DFT results

Q: What does r2SCAN+rVV10 give for HNEtMe adsorbed on bare monoclinic ZrO2(-111) (coverage 0.75 per nm², intact)?
A: The d_min(N_ads-Zr_surf) is 2.44 Å and the largest Δr(C–N) upon adsorption is 0.028 Å.